Calculated properties

Within rSCAN, hexagonal GaAgSc in P-6m2 (uniaxial strain ∥ [1-100]: +1.5%, transverse dimensions constant) is found to have a density of states N(E) averaged over approximately EF ± 0.2 eV of 0.695 states/eV per atom, a Fermi velocity averaged over the Fermi surface of 4.350 10⁵ m/s, a strain-induced change in total energy of 2.467 meV atom⁻¹ and a uniaxial stress σ (positive in tension) of 2.913 GPa.
Within DFT-r2SCAN, hexagonal zirconium nitride (ZrN) in P63/mmc is found to have a density of states N(E) averaged over approximately EF ± 0.2 eV of 0.270 states/eV per atom, a Fermi velocity averaged over the Fermi surface of 4.861 10⁵ m/s, a Hill shear modulus of 152.9 GPa, a Hill Young's modulus EH of 383.3 GPa, a stiffness matrix element C11 of 501.8 GPa and a stiffness matrix element C12 of 147.4 GPa. In experiments on ZrN (NaCl type, Fm-3m), the shear modulus is 159 GPa. In experiments on ZrN (fcc, Fm-3m), the Young's modulus is 495 GPa.
W6PtAg in Pm-3 (on the lattice of Nb6PtAg) was studied in WC, where its density of states N(E) averaged over approximately EF ± 0.2 eV equals 1.022 states/eV per atom.
monoclinic W2RuN3 in Cm was studied in DFT-r2SCAN, where its density of states N(E) averaged over approximately EF ± 0.2 eV equals 0.289 states/eV per atom, its Drude plasma energy ħω_p averaged over directions equals 3.323 eV and its product of resistivity and electron mean free path, averaged over directions equals 18.83 10⁻¹⁶ Ω m².
Within sX-LDA, cubic YLa3O in Pm-3m (in the La3InO lattice) (remark: doubtful) is found to have a density of states N(E) averaged over approximately EF ± 0.2 eV of 0.693 states/eV per atom.
CaAl3Zn in I4mm (on the lattice of CaMg3Zn) was studied in AM05, where its density of states N(E) averaged over approximately EF ± 0.2 eV equals 0.365 states/eV per atom.
rhombohedral Cu3Y2Si in R-3m was studied in DFT-r2SCAN, where its density of states N(E) averaged over approximately EF ± 0.2 eV equals 0.506 states/eV per atom, its Drude plasma energy ħω_p averaged over directions equals 4.011 eV, its basal-plane Drude plasma energy ħω_p equals 3.636 eV, its ωp ∥ c equals 4.673 eV, its product of resistivity and electron mean free path, averaged over directions equals 14.98 10⁻¹⁶ Ω m² and its ab-plane ρ × λ equals 16.92 10⁻¹⁶ Ω m².
NiGe2 in Fm-3m was studied in DFT (LDA), where its density of states N(E) averaged over approximately EF ± 0.2 eV equals 0.370 states/eV per atom, its Fermi velocity averaged over the Fermi surface equals 8.031 10⁵ m/s, its Hill shear modulus equals 34.27 GPa, its Hill Young's modulus EH equals 94.34 GPa, its stiffness matrix element C11 equals 175.2 GPa and its stiffness matrix element C12 equals 103.0 GPa.
Within HSEsol+SOC, trigonal Cu2PbSrO2S2 in P3m1 is found to have a density of states N(E) averaged over approximately EF ± 0.2 eV of 0.520 states/eV per atom.
Within DFT (LDA), tetragonal GaCo2Mg3 in P4/mmm is found to have a density of states N(E) averaged over approximately EF ± 0.2 eV of 1.078 states/eV per atom, a spin polarization near the Fermi level of -63.23 % and a largest local spin magnetic moment μ_spin of 0.503 Bohr magnetons.
tetragonal CuRh3 in P4/mmm was studied in r2SCAN+rVV10, where its density of states N(E) averaged over approximately EF ± 0.2 eV equals 0.976 states/eV per atom.
hexagonal Cu3Ir2Pt in P-6m2 was studied in DFT (LDA), where its density of states N(E) averaged over approximately EF ± 0.2 eV equals 1.050 states/eV per atom.
orthorhombic AlRuTa in Cmcm was studied in vdW-DF2, where its density of states N(E) averaged over approximately EF ± 0.2 eV equals 0.445 states/eV per atom.
Within DFT (LDA), orthorhombic NiIrMnTi in Pmmm (remark: not the ground state) is found to have a density of states N(E) averaged over approximately EF ± 0.2 eV of 1.000 states/eV per atom, a Fermi velocity averaged over the Fermi surface of 2.722 10⁵ m/s, a spin polarization near the Fermi level of -17.89 % and a largest local spin magnetic moment μ_spin of 2.892 Bohr magnetons.
tetragonal Au2Ti in I4/mmm was studied in vdW-DF-cx, where its density of states N(E) averaged over approximately EF ± 0.2 eV equals 0.644 states/eV per atom, its Fermi velocity averaged over the Fermi surface equals 2.173 10⁵ m/s, its spin polarization near the Fermi level equals 27.92 % and its largest local spin magnetic moment μ_spin equals 0.285 Bohr magnetons.
Within DFT-HSE06, tetragonal PtTi2 in I4/mmm is found to have a density of states N(E) averaged over approximately EF ± 0.2 eV of 0.394 states/eV per atom and a Fermi velocity averaged over the Fermi surface of 7.205 10⁵ m/s.
Within DFT-PBEsol, LaAg2Al2 in I4/mmm (+3% uniaxial strain along [110], other dimensions held) is found to have a density of states N(E) averaged over approximately EF ± 0.2 eV of 0.624 states/eV per atom, a strain-induced change in total energy of 6.206 meV atom⁻¹ and a uniaxial stress σ (positive in tension) of 3.087 GPa.
trigonal ScGe2SbSe5 in P3m1 was studied in optB88-vdW, where its density of states N(E) averaged over approximately EF ± 0.2 eV equals 0.212 states/eV per atom.
tetragonal AlGa2Ir3 in P4/mmm (-0.75% equibiaxial strain in (001)) was studied in TM (remark: doubtful: the average over energy may be far from the value at the Fermi level itself, and can even change the other way), where its density of states N(E) averaged over approximately EF ± 0.2 eV equals 0.360 states/eV per atom.
Within DFT-PBEsol, MoSi2-type Au2Al in I4/mmm is found to have a density of states N(E) averaged over approximately EF ± 0.2 eV of 0.235 states/eV per atom and a Fermi velocity averaged over the Fermi surface of 11.56 10⁵ m/s.
Within PBEsol+U, tetragonal IrCaSi3 in I4mm is found to have a density of states N(E) averaged over approximately EF ± 0.2 eV of 0.378 states/eV per atom.
Within LAK, trigonal MoVP2 in P-3m1 is found to have a density of states N(E) averaged over approximately EF ± 0.2 eV of 0.424 states/eV per atom and a Fermi velocity averaged over the Fermi surface of 4.005 10⁵ m/s.
Within PBEsol+D3, Mg2Si in P-62m is found to have a density of states N(E) averaged over approximately EF ± 0.2 eV of 0.242 states/eV per atom.
Hf3Ti2In in Cmmm (at 3 GPa) was studied in DFT-HSE06, where its density of states N(E) averaged over approximately EF ± 0.2 eV equals 0.746 states/eV per atom.